Simulation summary

1. Co₅Ge₂Si₃ (space group #123): SevenNet-l3i5 (machine-learned potential) formation energy per atom -0.33 eV atom⁻¹
2. Hg₅S₃Se₂ (space group #119): PET-OMat-S (machine-learned potential) formation energy per atom -0.15 eV atom⁻¹
3. Ag2AuCl3 (space group P-3m1): DFT (PBEsol) formation energy per atom -0.20 eV atom⁻¹
4. PdMoSi (space group #216): DFT (PBE) formation energy per atom 0.28 eV atom⁻¹
5. Ti2TaCu3 (space group P3m1): PET-MAD-S 1.6 (machine-learned potential) formation energy per atom 0.19 eV atom⁻¹
6. Mo₂Se₃Te (space group #31): MACE-MPA-0 (machine-learned potential) (remark: doubtful: it includes the strain energy of another functional's geometry) formation energy per atom -0.54 eV atom⁻¹
7. InAg (space group #166): MACE-MPA-0 (machine-learned potential) formation energy per atom 0.01 eV atom⁻¹
8. CoPt2NiAl4 (space group I4mm): DFT (LDA) (remark: doubtful: it includes the strain energy of another functional's geometry) formation energy per atom -0.80 eV atom⁻¹